Computed values

## rhombohedral NiAl(10-10) [R-3m], film 6.2 angstroms in thickness
PET-OMat-S (machine-learned potential) results
specific surface energy: 1.34 J m⁻²